DFT results

Compound; Space group; System; Method; Remark; Result
InAl7N8; Cm; Be on In's site, an ordered alloy, with the pure elements as reservoirs; HSE; not checked against measurements; "formation energy (E_F = E_g/2) -1.67 eV; ground-state defect charge for E_F − E_V = E_g/2 -1 e; formation energy at the VBM for charge state 0 -0.43 eV; formation energy at the VBM for charge state -1 0.60 eV"
zinc-blende CdS; F-43m; Er on Cd's site, with the pure elements as reservoirs; r²SCAN with HSE06 band edges; "the guest's 4f shell is frozen; not checked against measurements"; "formation energy (E_F = E_g/2) -3.39 eV; ground-state defect charge for E_F − E_V = E_g/2 1 e"